First-principles data

When W4MoC4 (space group I4/m) is calculated with HSE, the DOS within ~0.2 eV of E_F is 0.456 states/eV per atom. We ran mBEEF on VSeTe (space group P3m1) and found that its DOS within ~0.2 eV of E_F is 0.573 states/eV per atom, its mean carrier speed at the Fermi energy is 2.492 10⁵ m/s, its spin polarisation near the Fermi level is 73.15 % and its maximum spin magnetic moment on a single atom is 1.711 μ_B. When ScAuC₂ (space group Amm2, No. 38) (on the lattice of ScNiC2) is calculated with HSE, the DOS within ~0.2 eV of E_F is 0.175 states/eV per atom and the mean carrier speed at the Fermi energy is 5.698 10⁵ m/s. We ran r2SCAN+SOC on WSi (space group P4/nmm, No. 129) (+2% uniaxial strain along [100]) and found that its DOS within ~0.2 eV of E_F is 0.228 states/eV per atom, its mean carrier speed at the Fermi energy is 4.426 10⁵ m/s, its E_strained − E_unstrained is 4.906 meV/atom and its uniaxial normal stress (compression negative) is 5.695 GPa. When NbPd₄ (space group I4/m, No. 87) is calculated with r²SCAN, the DOS within ~0.2 eV of E_F is 0.710 states/eV per atom. We ran r²SCAN on Ba2SrNa (space group F-43m) and found that its DOS within ~0.2 eV of E_F is 1.444 states/eV per atom, its free-carrier plasma energy averaged over all directions is 2.689 eV and its ⟨ρλ⟩ (orientational average) is 20.10 10⁻¹⁶ Ω m². When Y3PtAl3Sn2 (space group P-62m) is calculated with MS2, the DOS within ~0.2 eV of E_F is 0.485 states/eV per atom. When RuCoNiAl3 (space group P4mm) (+2% biaxial strain in the (110) plane) is calculated with HSE, the DOS within ~0.2 eV of E_F is 0.201 states/eV per atom, the E_strained − E_unstrained is 12.01 meV/atom and the mean biaxial stress (tension positive) is 7.609 GPa. We ran GGA-PBEsol on PdAuIn₂ (space group P-3m1, No. 164) (-3% biaxial strain in the (0001) plane) and found that its DOS within ~0.2 eV of E_F is 0.482 states/eV per atom, its mean carrier speed at the Fermi energy is 8.280 10⁵ m/s, its E_strained − E_unstrained is 15.72 meV/atom and its mean biaxial stress (tension positive) is -3.095 GPa. We ran r²SCAN on LuCoC₂ (space group Amm2, No. 38) (+1.5% shear strain between [001] and [010]) and found that its DOS within ~0.2 eV of E_F is 0.364 states/eV per atom, its E_strained − E_unstrained is 1.196 meV/atom and its τ is 2.269 GPa. We ran HSE03 on PdInSn (space group F-43m) and found that its DOS within ~0.2 eV of E_F is 0.310 states/eV per atom, its mean carrier speed at the Fermi energy is 11.81 10⁵ m/s, its G_H is 28.64 GPa, its Young's modulus (Voigt–Reuss–Hill average) is 76.98 GPa, its c11 is 117.6 GPa and its c12 is 64.54 GPa. We ran vdW-DF on HfTiVSi₆ (space group Cm, No. 8) and found that its DOS within ~0.2 eV of E_F is 0.578 states/eV per atom. We ran rVV10 on GaSb3STe5 (space group R3m) (at 1 GPa) and found that its DOS within ~0.2 eV of E_F is 0.159 states/eV per atom. We ran DFT-LDA on V₂Pt₃Zn (space group P4/mmm, No. 123) (+1.5% uniaxial strain along [001]) and found that its DOS within ~0.2 eV of E_F is 0.587 states/eV per atom, its E_strained − E_unstrained is 2.584 meV/atom and its uniaxial normal stress (compression negative) is 4.170 GPa. We ran GAM on SrMgPt₂Sn (space group I-4m2, No. 119) and found that its DOS within ~0.2 eV of E_F is 0.449 states/eV per atom. We ran r²SCAN on Mo₂In₃Sb (space group Fmm2, No. 42) and found that its DOS within ~0.2 eV of E_F is 0.396 states/eV per atom. When SrCuIn2Ge (space group I4mm) (on the lattice of SrAuIn2Ge) is calculated with r²SCAN, the DOS within ~0.2 eV of E_F is 0.219 states/eV per atom, the free-carrier plasma energy averaged over all directions is 4.182 eV, the basal-plane Drude plasma energy ħω_p is 4.820 eV, the c-axis Drude plasma frequency is 2.452 eV, the ⟨ρλ⟩ (orientational average) is 26.29 10⁻¹⁶ Ω m² and the product of resistivity and electron mean free path in the ab plane is 20.12 10⁻¹⁶ Ω m². We ran DFT-LDA on LaAl (space group Pm-3m) and found that its DOS within ~0.2 eV of E_F is 0.508 states/eV per atom and its mean carrier speed at the Fermi energy is 3.858 10⁵ m/s. We ran SCAN+rVV10 on Mg2Cu6C (space group Fm-3m) (remark: doubtful) and found that its DOS within ~0.2 eV of E_F is 0.312 states/eV per atom. When Cu2AgZn (space group Pm) is calculated with BEEF-vdW, the DOS within ~0.2 eV of E_F is 0.272 states/eV per atom. We ran GGA-PBEsol on FeCuN (space group P4/nmm, No. 129) (at 4 GPa) and found that its DOS within ~0.2 eV of E_F is 0.792 states/eV per atom, its spin polarisation near the Fermi level is -47.05 % and its maximum spin magnetic moment on a single atom is 1.716 μ_B. We ran GGA-PBEsol on HfIrCu2 (space group P4/mmm) and found that its DOS within ~0.2 eV of E_F is 0.734 states/eV per atom, its mean carrier speed at the Fermi energy is 3.488 10⁵ m/s, its G_H is 61.54 GPa, its Young's modulus (Voigt–Reuss–Hill average) is 167.0 GPa, its c11 is 274.1 GPa and its c12 is 189.0 GPa. When Mg₂ScZn₆ (space group P6/mmm, No. 191) (on the lattice of Mg2TiZn6) is calculated with DFT-LDA, the DOS within ~0.2 eV of E_F is 0.447 states/eV per atom. We ran HSE on Ti₅V (space group P-62m, No. 189) and found that its DOS within ~0.2 eV of E_F is 0.985 states/eV per atom.